Q: What does DFT (PBEsol) give for manganese replacing ruthenium at a Σ5 (210)[001] symmetrical tilt boundary in CsCl-structured RuAl (boundary loaded with 2.51 solute atoms per nm²)?
A: The magnetic moment of the Mn solute is 2.86 Bohr magnetons.